Simulation summary

When a Si atom (bonded to 1 B at 2.08 Å and 3 Si at 2.38 to 2.46 Å; bonded to the added B; 1.6 Å into the Si from the Si/SiO2 interface at the channel's lower face) at a Si dangling bond (backed by two Si and one O) with B in place of the Si (charge 0; 1.0 Å into the Si from the Si/SiO2 interface at the channel's lower face) in a stack of La-doped HfO2/SiO2 dielectric stack on the (001) surface of silicon is calculated with HSE06 (remark: one small model of the interface), the intrinsic-atomic-orbital (IAO) charge of Si (ground state) is 0.02 e.

We ran HSE06 on a Si atom (bonded to 1 H at 1.74 Å and 4 C at 1.90 to 1.98 Å; bonded to the added H; 3.2 Å into the 4H-SiC from the interface at the Si face (0001) of 4H-SiC) at interstitial H (charge -1; 2.5 Å into the 4H-SiC from the interface at the Si face (0001) of 4H-SiC) in a stack of nitrided 4H-SiC/SiO2 stack with (0001) and (000-1) interfaces (remark: one small model of the interface) and found that its intrinsic-atomic-orbital (IAO) charge of Si (ground state) is 1.05 e.